Simulation summary

- Mg<sub>6</sub>Sn<sub>2</sub>N (Fm-3m, No. 225): r2SCAN meta-GGA shear modulus of elasticity 32.9 GPa, E 83.2 GPa, Poisson's coefficient ν 0.26, ρ<sub>calc</sub> 3.85 g/cc, B 58.7 GPa, universal anisotropic index 0.39